DFT results

O vacancy in the near-interface region of La-doped HfO2/SiO2 on Si(001), 1.0 Å into the amorphous HfO2 from interface 2, the first interface of SiO2 with HfO2, total charge 0, reaction: the O vacancy + H2 → 2 H on its cations by r²SCAN (remark: one path at one site in one model; only H's modes are counted; not checked against measurements) => zero-point energy correction to the forward activation energy, with hydrogen -0.091 eV, zero-point vibrational energy (ZPVE) correction to the forward barrier height, deuterium case -0.064 eV, ΔE_ZPE,rev (H) -0.105 eV, ΔZPE of the reverse barrier with deuterium -0.074 eV, zero-point energy correction to the reaction energy, with hydrogen 0.014 eV, difference in zero-point energy between products and reactants, with deuterium 0.010 eV